1. alpha-alumina (R-3c), Rh_Al, charge -3, spin 1/2, about C1 symmetry, nucleus: Al with 3 O at 1.78 Å, 2.29 Å from the atom with the most spin: HSE06 (remark: this charge is never the stable one; the isotropic part lacks core polarization) smallest-magnitude principal value of the ²⁷Al hyperfine tensor -54.3 MHz, aluminum-27 A-tensor principal value ranked second by magnitude -54.7 MHz, aluminum-27 A-tensor principal value with the largest magnitude -59.1 MHz
2. interstitial H near the GeO2/Ge(001) interface, 0.3 Å from interface 2 in a-GeO2, bonded to 1 O for q = +1 and to 1 O for q = -1: HISS (remark: one site in one model; one charge is only metastable; the H stays a proton, with its electrons on the stack's own atoms; the same calculation in HSE06 missed its lab check) ε(+1/0) − E_VBM, Ge 1.04 eV
3. hydroxylated (101) face of α-cristobalite SiO2 with 4.9 OH nm⁻² present as single silanols, band of the skeletal bend at CH bonded to two C and Hf (mixed with the bend of CH bonded to two C and Hf; skeletal bend at Hf bonded to five C, N and two O; the higher in wavenumber of 2 such; 2 modes per cell) at the reacting site before the step O-Hf(C5H5)(NMe2)(OH)* + H2O → O-Hf(C5H5)(OH)2* + HNMe2 (earlier: HfCp(NMe2)3 binds at O-H and loses NMe2 as HNMe2, then H2O replaces the grafted group's NMe2 with OH, releasing HNMe2), cell covering 1.6 square nanometres: r2SCAN+rVV10 (remark: not checked against measurements) surface-normal component of the infrared intensity per cell 0.0 km/mol
4. cubic yttrium oxide, Fe_Y, at the Y site with 6 O neighbors (average distance 2.28 Å), spin moment 4 μB in the +1 charge state and 5 μB in the 0 charge state: r²SCAN (remark: from an extrapolated curve; such barriers missed their lab check, and real ones can be far lower) Marcus barrier height for electron trapping at the defect with charge +1 1.53 eV